DFT results

When In8SbP7 (P3m1) is calculated with r²SCAN+rVV10, the bulk elastic modulus is 66 GPa.
When monoclinic Ca<sub>7</sub>LaPt<sub>2</sub> (C2) is calculated with r2SCAN, the bulk elastic modulus is 23 GPa.
We ran r²SCAN+rVV10 on tetragonal Ag<sub>6</sub>SiO<sub>4</sub>(SO<sub>4</sub>) (I4<sub>1</sub>/amd) and found that its bulk elastic modulus is 94 GPa.
When rhombohedral CaHgO<sub>2</sub> (R-3m) is calculated with r2SCAN, the bulk elastic modulus is 77 GPa.
When orthorhombic WIrPt (Imm2) is calculated with r2SCAN, the bulk elastic modulus is 333 GPa.
We ran r2SCAN on monoclinic CsRh<sub>5</sub>S<sub>8</sub> (C2/m) and found that its bulk elastic modulus is 78 GPa.
When BaPbV2O7 (Pc) is calculated with r²SCAN+rVV10, the bulk elastic modulus is 47 GPa.
We ran r²SCAN+rVV10 on ScTe3 (Cmcm) and found that its bulk elastic modulus is 48 GPa.
We ran r²SCAN+rVV10 on rhombohedral Ta<sub>3</sub>C<sub>2</sub> (R-3m) and found that its bulk elastic modulus is 298 GPa.
When orthorhombic Hf<sub>4</sub>Si<sub>3</sub>AsTe<sub>4</sub> (Pmm2) is calculated with r2SCAN, the bulk elastic modulus is 40 GPa.
When Hf2CCl2 (P-3m1) is calculated with r2SCAN, the bulk elastic modulus is 42 GPa.
When tetragonal LiAgCdSnSe<sub>4</sub> (I-4) is calculated with r2SCAN, the bulk elastic modulus is 40 GPa.